[DFT-r2SCAN] low-density a-InGaZnO₄ model with ρ = 5.53 g·cm⁻³, Ga atom (bonded to 4 O; 3.12 Å from the defect) at interstitial H (charge +1; as a hydroxyl; nearest metals Ga at 2.4 Å, Ga at 2.6 Å, Zn at 2.6 Å, Zn at 2.9 Å and Ga at 3.0 Å) (remark: not checked against measurements; a learned potential made the glass; without the cell's charged background, about 0.2 eV higher per unit of positive charge; with the core hole its sign may differ): initial-state Ga 1s binding-energy shift (relative to its element's mean in the defect-free film) = 0.45 eV, initial-state Ga 1s binding-energy shift (relative to the same atom without the defect) = 0.13 eV